Calculations on the band of the O-H stretch of OH bonded to Si (4 modes per cell) on (101) surface of α-cristobalite SiO2 with 4.9 Q³ silanols/nm² (cell covering 1.6 square nanometres) with HSE06-D3(BJ) (remark: not checked against measurements) yield an absolute IR intensity A per cell (E-field perpendicular to the surface) of 22 km/mol.

Calculations on the band of the C-H stretch of CH bonded to three Si (2 modes per cell) at the reacting site before the step H* + H* → H2(g) (at two neighbouring atoms of a step's edge (C-H and C-H); with very narrow terraces) on stepped 4H-SiC(0001) (bilayer steps, H-covered) (cell covering 2.6 square nanometres) with r2SCAN+rVV10 (remark: not checked against measurements) yield an absolute IR intensity A per cell (E-field perpendicular to the surface) of 0.1 km/mol.

Calculations on the band of the Ge-Cl stretch of Cl bonded to Ge (one mode per cell) at the reacting site before the step H(g) + Cl* → HCl(g) (at a surface Ge atom next to Si) on Si(001)-(2×1) surface covered with adsorbed chlorine (cell covering 2.4 square nanometres) with r2SCAN+rVV10 (remark: not checked against measurements; this method's intensities are noisy on Si and Ge, and weak ones by twofold or more) yield an absolute IR intensity A per cell (E-field perpendicular to the surface) of 8.2 km/mol.

With rev-vdW-DF2, we obtain for the band of the bend of OH bonded to two Hf (the higher in wavenumber of 2 such; one mode per cell) at the reacting site before the step O-H* + SiMe3Cl → O-SiMe3* + HCl on hydroxylated m-HfO2(-111) surface (OH coverage: 2.3 nm⁻² terminal, 2.3 nm⁻² bridging) (cell covering 1.3 square nanometres) (remark: not checked against measurements) an absolute IR intensity A per cell (E-field perpendicular to the surface) of 0.2 km/mol.

Calculations on the band of the antisymmetric N-H stretch of weakly hydrogen-bonded NH2 bonded to Si (4 modes per cell) at the reacting site after the step N-H* + MoF6 → N-MoF5* + HF on β-Si3N4(0001) surface terminated with 6.0 NH2 and 6.0 NH per nm² (cell covering 1.5 square nanometres) with PBEsol (remark: not checked against measurements; the product may have lower forms) yield an absolute IR intensity A per cell (E-field perpendicular to the surface) of 31 km/mol.

Calculations on the band of the bend of OH bonded to two Al and Hf (the higher in wavenumber of 2 such; 2 modes per cell) at the reacting site before the step O-H* + O-HfCl3* → (O)2HfCl2* + HCl (earlier: HfCl4 binds at O-H and loses Cl as HCl) on hydroxylated α-Al2O3(0001) surface with 15.3 bridging OH groups per nm² (cell covering 1.4 square nanometres) with PBEsol (remark: not checked against measurements) yield an absolute IR intensity A per cell (E-field perpendicular to the surface) of 100 km/mol.

Calculations on the band of the Ge-O stretch of O bonded to Ge and Mo (mixed with the skeletal bend at Mo bonded to Cl and three O; one mode per cell) at the reacting site after the step O-H* + MoO2Cl2 → O-MoO2Cl* + HCl on Ge(100)-(2×1) with coadsorbed OH and H (one pair per dimer, all OH along one edge of the dimer row) (cell covering 1.3 square nanometres) with PBEsol (remark: not checked against measurements; the product may have lower forms) yield an absolute IR intensity A per cell (E-field perpendicular to the surface) of 0.5 km/mol.